Calculations on LiC3O3N3H3Cl in R3m with HSE06 yield a calculated energy band gap of 6.43 eV.
Calculations on ordered AgIn0.5Ga0.5Se2 in #82 with r2SCAN+rVV10 yield a compression modulus of 56 GPa.